ordered Zr₂Al₀.₂₅In₀.₇₅ (Imm2) by r2SCAN+SOC (remark: doubtful: it includes the strain energy of another functional's geometry) -> ΔE_mix vs. P63/mmc Zr₂In and P63/mmc Zr₂Al 3.223 meV/atom